Calculated properties

formula  space group  method  weighted hole mobility, the mobility times the density-of-states mass to the power 3/2 [cm²/(V s)]  hole mobility in the basal plane, where the crystal is tetragonal, trigonal or hexagonal [cm²/(V s)]
Be5CdSe6  R3  PBEsol, with HSE06's band energies  66  170